- V2WC3 (I4/mmm): GGA-PBE ρ 9.257 g/cc, average nearest-neighbor distance ⟨d_NN⟩ 2.061 Å, lattice parameter a 3.016 Å, c-axis lattice parameter 12.69 Å, avg. NN distance at the V site (6 neighbors) 2.123 Å
- Cs2PdCuF6 (Fm-3m): GGA-PBE ρ 5.637 g/cc, lattice parameter a 8.653 Å, avg. NN distance at the Cu site (6 neighbors) 2.112 Å
- NbCl5 (Cmcm): PBE+D3(BJ) ρ 2.888 g/cc, average nearest-neighbor distance ⟨d_NN⟩ 2.478 Å, lattice parameter a 4.390 Å, b lattice parameter 12.63 Å, c-axis lattice parameter 11.21 Å, shortest interatomic distance involving Nb 2.290 Å [measured: NbCl5 (C2/m): density = 2.74 g/cm³]
- IrHf2TaO8 (Cmm2): r²SCAN ρ 9.944 g/cc, average nearest-neighbor distance ⟨d_NN⟩ 2.015 Å, lattice parameter a 6.746 Å, b lattice parameter 6.764 Å, c-axis lattice parameter 6.281 Å, avg. NN distance at the Ta site (6 neighbors) 1.994 Å